Calculated properties

Within DFT (r2SCAN), an O atom (bonded to 2 In and 1 Ga; 1.67 Å from the defect) at interstitial H (charge -1; as a hydroxyl; nearest metals Ga at 2.3 Å, In at 2.6 Å, In at 2.7 Å, Ga at 2.7 Å and In at 2.9 Å) in In-Ga-Zn oxide (amorphous, 2:2:1 metal atomic ratio) (remark: such values missed their lab check; a learned potential made the glass; the structure isn't a minimum in HSE06; metals trap two of the electrons, and in HSE06 such forms are almost never as stable as charge +1) is found to have a ¹⁷O QCC (C_Q) of 5.07 MHz and a quadrupolar asymmetry of 0.73.

Within hybrid DFT (HSE06), amorphous indium gallium zinc oxide (In:Ga:Zn = 1:2:1 in atomic ratio) with interstitial oxygen (at a site where it rests at charge 0 as a peroxide ion, with O bonded to Ga at 1.93 Å, Zn at 2.11 Å, and O bonded to Ga at 1.93 Å, In at 2.23 Å) (remark: a learned potential made the glass; not checked against measurements, and a related check on crystals missed; a single hole may be bound too weakly; one site in one model) is found to have an effective correlation energy U_eff of -0.27 eV.

BH2OC(CH3)(CHC(CH3)(O)) adsorbed on the Ir(211) surface was studied in RPBE//rev-vdW-DF2 (remark: the same calculation in rev-vdW-DF2 missed its lab check; a bond is so stretched that an adsorbate may be little more than its pieces; some starts fell apart, so it may be short-lived), where its adsorption energy, with more negative values meaning stronger binding equals -1.13 eV and its formation energy relative to BH3(g), H2O(g), CH4(g) and H2(g) equals 3.51 eV.

Within r2SCAN with semicore states, a Zn atom (bonded to 5 O at 1.95 to 2.20 Å) in a-In-Zn-O (cation ratio In:Zn = 1:1) (defect-free quenched configuration #2) (remark: such values missed their lab check; a learned potential made the glass) is found to have a ⁶⁷Zn quadrupolar coupling constant C_Q of 11.5 MHz.

The reaction La(HCOO)* + 2 F* → La vacancy + LaF2(HCOO)(g) at a top La atom (originally bonded to 9 F) on LaF3(0001) surface (1.33 nm² surface cell) was studied in r2SCAN+rVV10 (remark: not checked against measurements), where its desorption energy (E_des) of the etch product equals 6.12 eV.

amorphous indium gallium zinc oxide (In:Ga:Zn = 5:1:6 in atomic ratio) with interstitial fluorine (fluoride site at q = -1, bond lengths F–Zn 1.98 and 2.29 Å, F–In 2.14 Å, E_F at the CBM, referenced to ½F2) was studied in DD-PBE0 (remark: a learned potential made the glass; not checked against measurements; one site in one model), where its defect formation energy E^f[X^q] for q = -1 equals -3.76 eV.

Within ωB97M-V//ωB97X-D3(BJ), the gas-phase dissociation GeCl3(Me-amd)⁺ → GeCl3⁺ + Me-amd (Me-amd: N,N'-dimethylacetamidinato) (remark: not checked against measurements) is found to have a ΔE of dissociation at 0 K of 3.46 eV.

Within DD-r2SCAN, an O vacancy paired with a P atom occupying a Si lattice site (V_O–P_Si) in α-quartz SiO2 (M_tot = 0 μ_B at q = +3, M_tot = 1 μ_B at q = +2, metastable state at q = +3) (remark: the pair isn't bound at some charges; an unsure charge correction) is found to have an offset ΔQ of the potential energy curve minima for charge states +3 and +2 of 4.57 amu^½ Å and a largest atomic displacement between the +3 and +2 charge states of 0.59 Å.

Within detailed balance with unit sticking on optB88-vdW//rev-vdW-DF2, SiF3CH3 adsorbed on tetragonal MoSi2(110) with mixed Mo/Si termination (remark: the same calculation in rev-vdW-DF2 missed its lab check on binding energies) is found to have a log10 of the rate constant for desorption in s⁻¹ at 200 °C of 11.1, a log10 of the rate constant for desorption in s⁻¹ at 300 °C of 11.8 and a log10 of the rate constant for desorption in s⁻¹ at 400 °C of 12.3.

Within r2SCAN + T-matrix and Boltzmann transport, Cr on Ga's site in ZnInGaO4 (space group R3m) (ordered model, charge +1, 2 unpaired electrons, no free-carrier scattering, 1e20 defects/cm³, averaged over directions) (remark: this method missed its lab check on dopants that give free carriers; the defect's scattering is probably a little low; leaves out scattering by the defect's spin or reorientation; the real, disordered material conducts heat much less well; probably a little high, from the phonon mesh) is found to have a drop in κ_lat at T = 300 K of 3.6 % and an added lattice thermal resistivity Δ(1/κ_L) at 300 K of 1.5 m K/kW.

Within B2GP-PLYP-D3(BJ)//ωB97X-D3(BJ), gaseous IrOF (name: fluorooxoiridium) is found to have a ΔE(singlet → triplet) excluding zero-point energy of 1.09 eV.

Within DFT (r2SCAN), V_O+2H near the interface of a-SiO2 on a-InGaZnO4 (model 2) (within non-crystalline SiO2, 1.8 Å from interface no. 2) (remark: one site in one model; not checked against measurements) is found to have an E_b (positive = bound) vs. 2 isolated interstitial H atoms 5.0 Å into a-SiO2, E_F at the CBM of a-InGaZnO4 of 0.66 eV.

the gas-phase reaction SbH2(iPr) → SbH + C3H8 was studied in ωB97M(2)//PBE0-D3(BJ) (remark: not checked against measurements), where its ΔH_rxn at 298 K equals 67.3 kJ/mol.

A neutral Be atom on Ga's site in H-covered GaN(0001)-2×2 with N adatoms (1.05 nm² cell) was studied in rev-vdW-DF2//r2SCAN+rVV10 (remark: r2SCAN+rVV10 missed its lab check; includes a rearrangement of the surface; may include the trapping of the dopant's carrier; the polar slab has an unscreened field), where its segregation energy from the fifth atomic layer to the top atomic layer (a site that bears an adatom) (negative if favourable) equals -0.36 eV and its segregation energy E_seg in the third atomic layer relative to the fifth (negative if favourable) equals -0.39 eV.

The initial uptake of (tert-butylimido)tris(dimethylamido)tantalum after the inhibitor aniline (100 Pa; a layer with a one-molecule gap in each cell wherever it stays) on uncovered W(110) vs. NH2/NH-terminated amorphous Si3N4 (4.3 and 4.3 per nm² respectively) (precursor partial pressure 10 Pa) was studied in transition-state theory on rev-vdW-DF2//r2SCAN+rVV10 (no better than guessing on published processes) (remark: this method missed its lab check on sticking probabilities; first steps on ideal surfaces, not a film's selectivity; one patch of a glass that a learned potential made; the slab has a lower form; this approach missed its lab check on selectivity; uptake on W(110) may be too high), where its base-10 logarithm of the uptake rate on W(110) relative to Si3N4 at 150 °C equals 3.4.

an additional O atom in a-Ti35Al15N50 (averaged over cells, excluding ZPE) was studied in DFT (r2SCAN) (remark: not checked against measurements; a most stable site has a host atom moved to another place, and a lower one may have been missed; a learned potential made the glass), where its solution energy E_sol at the lowest-energy site (per atom, referenced to triplet O2 gas) equals -5.28 eV.